Na2PtO2(011) [Immm] on top of indium phosphide (110) [F-43m] | r2SCAN+rVV10 with HSE06 band edges | hole barrier from Na2PtO2 into InP: 0.601 eV | electron barrier from InP into Na2PtO2: 2.41 eV
Rh(001) on BaO(001) (rock salt structure) | r2SCAN+rVV10 (remark: this method failed a lab check: a work of adhesion's change between two substrates) | interface separation energy: 1.23 J m-2 | effective work of adhesion min(W_sep, 2γ_metal): 1.23 J m-2 | Young–Dupré contact angle: 127 °